Calculated properties

r²SCAN run on Ca5TaN5 in Pbcm finished: zz component of the Ta electric-field-gradient tensor in its principal axis system = -17.4 ×10²¹ V/m², EFG asymmetry (Ta) = 0.17, unsigned quadrupole coupling constant (QCC) of Ta = 1331 MHz, highest Ta NQR frequency = 285 MHz
r²SCAN run on V-W-Sn compound V3W3Sn2 in R32 finished: zz component of the Sn electric-field-gradient tensor in its principal axis system = 1.37 ×10²¹ V/m², EFG asymmetry (Sn) = 0.00